| Formula | Space group | Theory | G_Hill [GPa] | Young's modulus (Voigt–Reuss–Hill average) [GPa] | Γ-point frequency of the computational cell's topmost phonon branch [cm⁻¹] | Mixing enthalpy with respect to Fm-3m BaSe and Fm-3m PbSe [meV/atom] | Poisson's ratio (Hill) | Longitudinal sound velocity vl (polycrystalline) [km/s] |
|---|---|---|---|---|---|---|---|---|
| BaPb3Se4 | Pm-3m | PET-OMAD-S (machine-learned potential) | 21.09 | 54.82 | 166.8 | 17.00 | 0.300 | 3.164 |